Simulation summary

At the PBE0-D4//rev-vdW-DF2 level, the sublimation 1/2 Al2(NMe2)4(Me)2(s) → AlC5H15N2(g) (molecular crystal, P21/c, Z = 4 per primitive cell, hypothetical packing taken from the Ga analogue, ordered model of a disordered structure) (remark: the same calculation in rev-vdW-DF2 missed its lab check on differences between like compounds) shows a ΔE_sub (static, no vibrations) of 155.8 kJ/mol and a molar enthalpy of sublimation at T = 298 K, taken as the electronic sublimation energy minus 2RT of 150.8 kJ/mol.
At the rev-vdW-DF2 level, the sublimation 1/2 Al2(OSiMe3)2H4(s) → AlC3H11OSi(g) (2 formula units per primitive cell of the C2/c molecular crystal) (remark: this method missed its lab check on differences between like compounds; this functional's sublimation energies depend on the pseudopotentials) shows a ΔE_sub (static, no vibrations) of 174.5 kJ/mol and a molar enthalpy of sublimation at T = 298 K, taken as the electronic sublimation energy minus 2RT of 169.6 kJ/mol.